First-principles data

| Formula | Symmetry | Case | Theory | Result |
|---|---|---|---|---|
| Co5PdNi | Cm | -2% biaxial strain in the (001) plane | EAM (force field) | energy relative to the unstrained structure 5.469 meV per atom; average in-plane normal stress (+ tensile, − compressive) -3.898 GPa |
| hexagonal tantalum diboride | - | [11-20]–[1-100] shear strain: +3.38% | PET-MAD-S 1.6 (machine-learned potential) | energy relative to the unstrained structure 6.533 meV per atom; shear stress τ 6.777 GPa |
| orthorhombic nickel germanide | Pnma | +1.6% [100] uniaxial strain | PET-MAD-S 1.6 (machine-learned potential) | energy relative to the unstrained structure 0.878 meV per atom; longitudinal stress in uniaxial tension (+) or compression (−) 1.329 GPa |
| GaAlAsSb | P3m1 | +2% (0001) biaxial strain | MACE-MPA-0+D3(BJ) (machine-learned potential) | energy relative to the unstrained structure 8.180 meV per atom; average in-plane normal stress (+ tensile, − compressive) 2.490 GPa |
| indium nitride (InN) | - | +1% (10-10) biaxial strain | PBE+D3 | energy relative to the unstrained structure 1.854 meV per atom; average in-plane normal stress (+ tensile, − compressive) 2.095 GPa |
| 1T-HfS2 | P-3m1 | +3% biaxial strain in the (0001) plane, other dimensions held | LDA | energy relative to the unstrained structure 19.77 meV per atom; average in-plane normal stress (+ tensile, − compressive) 4.817 GPa |
| GST124 (GeSb$_2$Te$_4$) | R-3m | +1% biaxial strain in (0001), no Poisson relaxation | MACE-MPA-0 (machine-learned potential) | energy relative to the unstrained structure 1.562 meV per atom; average in-plane normal stress (+ tensile, − compressive) 0.812 GPa |
| GeBi$_2$Te$_4$ | - | freestanding sheet, isotropic in-plane strain of +2% | PET-OMat-S (machine-learned potential) | energy relative to the unstrained structure 4.916 meV per atom; mean in-plane stress (σ$_{xx}$ + σ$_{yy}$)/2 (negative in compression) 1.574 N/m |